Calculated properties

Formula & Symmetry & Theory & Result & expt. \\
\hline
VPtAl intermetallic & F$\bar{4}$3m, No. 216 & hybrid DFT (HSE06) & computed smallest direct gap 0.88 eV; computed fundamental gap including spin–orbit effects 0.62 eV & - \\
KTaSi2O7 & P4/mbm & hybrid DFT (HSE06) & computed smallest direct gap 5.33 eV; computed fundamental gap including spin–orbit effects 5.19 eV & - \\
Cd$_{6}$ZnSb$_{2}$Te$_{4}$ & C2, No. 5 & r²SCAN+rVV10 & computed smallest direct gap 0.87 eV & - \\
Rb3La2AuS4 & R-3m & hybrid DFT (HSE06) & computed smallest direct gap 2.88 eV; computed fundamental gap including spin–orbit effects 2.73 eV & - \\
Cd$_{4}$Nb$_{3}$SbO$_{14}$ & R$\bar{3}$m, No. 166 & hybrid DFT (HSE06) & computed smallest direct gap 3.90 eV & - \\
AlB3C3 & P6322 & hybrid DFT (HSE06) & computed smallest direct gap 1.30 eV & - \\
K3Na(TeO3)2 & P-3 & hybrid DFT (HSE06) & computed smallest direct gap 4.68 eV & - \\
Sr$_{4}$GeTe$_{2}$ & Cc, No. 9 & hybrid DFT (HSE06) & computed smallest direct gap 1.37 eV; computed fundamental gap including spin–orbit effects 1.23 eV & - \\
Sr3Lu(BO3)3 & R-3 & hybrid DFT (HSE06) & computed smallest direct gap 6.38 eV; mass density 4.93 g/cm3; energy above the lowest-energy combination of other phases -2 meV per atom & - \\
KMg$_{3}$Sn$_{2}$Sb$_{3}$O$_{15}$ & P$\bar{3}$, No. 147 & hybrid DFT (HSE06) & computed smallest direct gap 4.42 eV & - \\
Al$_{2}$Si$_{2}$O$_{7}$ & C2/m, No. 12 & hybrid DFT (HSE06) & computed smallest direct gap 7.35 eV; mass density 3.45 g/cm3; energy above the lowest-energy combination of other phases 94 meV per atom & Al2Si2O7 (metakaolinite): density 2.6 g/cm³ (298 K) \\
SnH$_{6}$C$_{2}$P$_{2}$O$_{6}$ & P6$_{3}$, No. 173 & hybrid DFT (HSE06) & computed smallest direct gap 6.66 eV & - \\
NaMgZnBeScSe$_{5}$ & R3m, No. 160 & hybrid DFT (HSE06) & computed smallest direct gap 3.09 eV & - \\
bismuth oxide (Bi$_{2}$O$_{3}$) & Fd$\bar{3}$m, No. 227 & hybrid DFT (HSE06) & computed smallest direct gap 4.09 eV; computed fundamental gap including spin–orbit effects 3.39 eV & Bi2O3 (phase not stated): band gap 2.8 eV (300 K, direct); Bi2O3 (β, tetragonal, P-421c): band gap 2.58 eV \\
K$_{2}$Ti$_{2}$O$_{3}$Se$_{2}$ & C2/m, No. 12 & hybrid DFT (HSE06) & computed smallest direct gap 2.56 eV; computed fundamental gap including spin–orbit effects 2.48 eV; mass density 3.39 g/cm3; energy above the lowest-energy combination of other phases 73 meV per atom & - \\
bismuth indium gallium oxide (Bi$_{3}$In$_{2}$Ga$_{3}$O$_{12}$) & Ia$\bar{3}$d, No. 230 & hybrid DFT (HSE06) & computed smallest direct gap 4.53 eV & - \\
barium oxide (BaO) & P6$_{3}$/mmc, No. 194 & hybrid DFT (HSE06) & computed smallest direct gap 3.50 eV; computed fundamental gap including spin–orbit effects 3.46 eV & BaO (NaCl type, Fm-3m): smallest direct gap 3.98 eV (single crystal, 2 K, direct gap at X point); BaO (rocksalt, Fm-3m): band gap 4.0 eV \\
hafnium tantalum nitride (HfTaN$_{3}$) & R3c, No. 161 & hybrid DFT (HSE06) & computed smallest direct gap 2.76 eV; computed fundamental gap including spin–orbit effects 2.72 eV & - \\
magnesium bismuth nitride (Mg$_{3}$BiN) & P6$_{3}$/mmc, No. 194 & hybrid DFT (HSE06) & computed smallest direct gap 1.17 eV; computed fundamental gap including spin–orbit effects 0.74 eV & - \\
AgRu(SO$_{4}$)$_{2}$ & C2/m, No. 12 & hybrid DFT (HSE06) & computed smallest direct gap 2.39 eV & - \\
GaAsO$_{4}$ & Cmcm, No. 63 & hybrid DFT (HSE06) & computed smallest direct gap 4.17 eV; computed fundamental gap including spin–orbit effects 4.05 eV; mass density 5.12 g/cm3; energy above the lowest-energy combination of other phases 56 meV per atom & GaAsO4 (hexagonal, P3121): density 4.2 g/cm³ (calculated from X-ray cell) \\
Al2Te2Se & Cmc21 & hybrid DFT (HSE06) & computed smallest direct gap 1.63 eV; computed fundamental gap including spin–orbit effects 1.55 eV & - \\
Li2VCl6 & R-3 & hybrid DFT (HSE06) & computed smallest direct gap 2.26 eV & - \\
HfZr2O6 & P42/nmc & hybrid DFT (HSE06) & computed smallest direct gap 5.86 eV & - \\
K$_{2}$Mg[B$_{6}$O$_{7}$(OH)$_{6}$]$_{2}$·4H$_{2}$O & P$\bar{1}$, No. 2 & hybrid DFT (HSE06) & computed smallest direct gap 7.47 eV & - \\
magnesium tantalum nitride (Mg$_{2}$TaN$_{3}$) & C2/m, No. 12 & DFT (r2SCAN) & computed smallest direct gap 1.91 eV & - \\
RhSnF7 & Imma & hybrid DFT (HSE06) & computed smallest direct gap 3.50 eV & - \\
Si$_{9}$O$_{17}$ & Immm, No. 71 & hybrid DFT (HSE06) & computed smallest direct gap 6.89 eV & - \\
Al$_{3}$BC & Pnma, No. 62 & hybrid DFT (HSE06) & computed smallest direct gap 1.31 eV & - \\
Ba8Ti4O15(O2) & P1 & hybrid DFT (HSE06) & computed smallest direct gap 5.82 eV; computed fundamental gap including spin–orbit effects 5.76 eV & - \\
Be$_{2}$Ge$_{2}$AsP$_{3}$ & C2, No. 5 & hybrid DFT (HSE06) & computed smallest direct gap 1.81 eV & - \\
Cs2InAsTe & Pmna & hybrid DFT (HSE06) & computed smallest direct gap 1.85 eV & - \\